Simulation summary

formula	symmetry	case	theory	remark	result
PdNi	-	(001) slab, ~9 Å thick ({311} of the parent cubic lattice), outermost Pd replaced by Pt	PBEsol	-	work function Φ 5.51 eV
SrMg2In6	Immm	(100) surface, 6.7 Å film	WC	doubtful: the cells may differ in a second way, such as a distortion that only some of them made, so their differences needn't come from the stated change	work function Φ 3.24 eV
BaAu2GaGe	I-4m2, tetragonal	-	SevenNet-0 (machine-learned potential)	-	Hill-averaged shear modulus GH 15.35 GPa; isotropic Young's modulus in the Voigt–Reuss–Hill (VRH) scheme 42.65 GPa; second-order elastic constant C11 86.72 GPa; second-order elastic constant C12 54.26 GPa; second-order elastic constant C13 55.37 GPa; second-order elastic constant C33 77.47 GPa
Ti2Rh5Si	Pbam, orthorhombic	neutral point defect Rh_{Si}, 32-atom cell, μi = μi(pure element)	r²SCAN	-	E_f 3.09 eV